First-principles data

Formula & Space group & Functional & Elastic constant C44 [GPa] & Highest zone-centre vibration of the computed cell [cm⁻¹] & Poisson's ratio (Hill average) & Longitudinal speed of sound in a polycrystal [km/s] & Transverse speed of sound in a polycrystal [km/s] & Elastic Debye temperature [K] \\
\hline
Na4Br3I & I-42m & PET-OMat-S (machine-learned potential) & 3.55 & 175.3 & 0.409 & 2.568 & 1.006 & 100.4 \\